First-principles data

r²SCAN gives Cs2MgMnH6 [P-3m1] a Mg quadrupolar coupling magnitude of 20.6 MHz, a highest Mg NQR frequency of 6.16 MHz, a main component V_zz of the EFG tensor at Mn of -7.19 ×10²¹ V/m², an asymmetry parameter of the electric field gradient at Mn of 0.42, a Mn quadrupolar coupling magnitude of 57.4 MHz and a highest Mn NQR frequency of 16.7 MHz.
r²SCAN gives V2CrPt9 [P4/mmm] a Cr quadrupolar coupling magnitude of 3.60 MHz and a highest Cr NQR frequency of 1.80 MHz.
r2SCAN+U gives Bi2CoPd3O8 [P-1] a Co quadrupolar coupling magnitude of 29.5 MHz and a highest Co NQR frequency of 6.02 MHz.
r²SCAN predicts that LaCo2BC [Cmcm] has a Co quadrupolar coupling magnitude of 27.0 MHz, a highest Co NQR frequency of 5.62 MHz, a main component V_zz of the EFG tensor at B of 0.63 ×10²¹ V/m², an asymmetry parameter of the electric field gradient at B of 0.65, a B quadrupolar coupling magnitude of 0.621 MHz and a highest B NQR frequency of 0.332 MHz.
r²SCAN gives HfVAl [Cmcm] a V quadrupolar coupling magnitude of 2.31 MHz, a highest V NQR frequency of 0.469 MHz, a main component V_zz of the EFG tensor at Al of -1.84 ×10²¹ V/m², an asymmetry parameter of the electric field gradient at Al of 0.80, an Al quadrupolar coupling magnitude of 6.51 MHz and a highest Al NQR frequency of 1.78 MHz.
r²SCAN gives Sb2O2Se [I4/mmm] an O quadrupolar coupling magnitude of 0.218 MHz, a highest O NQR frequency of 0.065 MHz, a main component V_zz of the EFG tensor at Se of 1.60 ×10²¹ V/m² and an asymmetry parameter of the electric field gradient at Se of 0.00.
r²SCAN predicts that Nd2GeB2O8 [Pbcn] has a B quadrupolar coupling magnitude of 0.623 MHz and a highest B NQR frequency of 0.318 MHz.
r2SCAN+rVV10 predicts that C7H14INaO6 [C2221] has an I quadrupolar coupling magnitude of 134 MHz and a highest I NQR frequency of 38.2 MHz.